Calculated properties

K2Na3H5 [C2/m] was studied in r2SCAN shifted to the HSE06 gap, where its long-wavelength refractive index equals 1.62, its optical dielectric constant equals 2.63, its refractive index at 589 nm equals 1.67, its long-wavelength birefringence equals 0.006, its birefringence value (Δn) at λ = 589 nm equals 0.008 and its Abbe number V_d equals 19. Cs2HgI4 [P21/m] was studied in r2SCAN+rVV10, where its second-order elastic constant C46 equals -1.3 GPa. Within r²SCAN, PdLa4Ge [Pmmn] is found to have a calculated electronic band gap of 0.00 eV. Within r²SCAN, ordered Ba0.5Sr0.5Mg [P4/mmm] is found to have an unscreened Drude plasma frequency ħω_p of 3.68 eV, a lowest principal unscreened plasma frequency of 3.59 eV, a lowest plasmon energy ħω_pl of 7.73 eV, a plasmonic figure of merit −ε′/ε″ at 633 nm of 0.23, a solar absorptivity of the opaque material of 38 % and a light transmittance τ_v of a 10 nm layer of 37 %.